Computed values

SrGdCuTeSe₂ (space group Cmcm) by r²SCAN+rVV10 → electron effective mass m* 0.75 m₀
Nb₂FePdSn₂ (space group I-42d) by r2SCAN → Sn 5s electron count per atom (filled states) 1.3, Sn 5s-band center vs. VBM (occupied states) -7.90 eV, Sn 5p electron count per atom (filled states) 2.9, Sn 5p-band center vs. VBM (occupied states) -2.82 eV
AgPdTi₂F₁₁ (space group C2/m) by r2SCAN → V/N 13.8 Å^3/atom
Y2IrPt3Ga4 (space group P-4m2) by r2SCAN → L* (CIELAB colour) 77, CIE a* -2, CIELAB yellow-blue coordinate b* 5, C* 5
ErFe4Ge2 (space group Pnnm) by r2SCAN → EFG tensor eigenvalue Vzz for Ge 1.72 ×10²¹ V/m², quadrupole asymmetry parameter for germanium 0.87, magnitude of CQ(Ge) 8.14 MHz, highest NQR transition frequency for Ge 1.27 MHz
RaCo₂(AsO₄)₂ (space group R-3) by r²SCAN+U → EFG tensor eigenvalue Vzz for Ra 26.1 ×10²¹ V/m², quadrupole asymmetry parameter for radium 0.00, EFG tensor eigenvalue Vzz for Co 10.4 ×10²¹ V/m², quadrupole asymmetry parameter for cobalt 0.00, magnitude of CQ(Co) 106 MHz, highest NQR transition frequency for Co 22.7 MHz
La3CoSn3 (space group C2/m) by r2SCAN → La 5d electron count per atom (filled states) 2.2, occupied La 5d band centre relative to EF -1.80 eV, La 4f electron count per atom (filled states) 0.1, occupied La 4f band centre relative to EF -1.45 eV, Co 3d electron count per atom (filled states) 7.7, occupied Co 3d band centre relative to EF -2.47 eV
Sr₂Ir₃PdGe₄ (space group P-4m2) by r2SCAN → bulk resistivity times mean free path along the axis where the product is largest 47.2 ×10⁻¹⁶ Ω m²
Mg3CoPt12 (space group P4/mmm) by r2SCAN → magnetization M 0.00 μB/atom
CaY₂Pd₃ (space group P4/mmm) by r2SCAN → elastic tensor component C11 126 GPa, elastic tensor component C12 52.8 GPa, elastic tensor component C13 49.5 GPa, elastic tensor component C33 119 GPa, elastic tensor component C44 26.1 GPa, elastic tensor component C66 29.9 GPa
Gd₃YAl₄O₁₂ (space group Pm) by r²SCAN shifted to the HSE06 gap → energy at which direct absorption first reaches 1 per micrometre 6.97 eV, calculated absorption onset relative to the band gap 0.05 eV, energy at which direct absorption first reaches 10 per micrometre 7.05 eV, linear absorption coefficient (direct transitions, 589 nm) 0.00 per μm, ideal solar cell efficiency η (thickness L = 0.5 μm, direct absorption) 0.0 %
Sc₃Se (space group Pnma) by r2SCAN → N_3d(EF) of Sc in states/(eV·Sc atom) 0.32, N_4p(EF) of Se in states/(eV·Se atom) 0.013
KGeBr₃ (space group P2₁/m) by r²SCAN+rVV10 → energy offset between the first and second valence bands 0.00 eV
LaPt₂Al₃ (space group P6/mmm) by r2SCAN → Fermi-level density of states g(EF) in the presence of SOC 0.51 per eV per atom, cohesive energy with SOC 5.18 eV per atom
MoP₂O₆(P₂O₇) (space group P2₁2₁2₁) by r2SCAN → calculated smallest direct gap 1.76 eV
Cs3NdNb2O8 (space group P-3m1) by r²SCAN shifted to the HSE06 gap → real part of the refractive index at 589 nm with the electric field perpendicular to c 1.82, refractive index at 589 nm for light polarized along c 1.85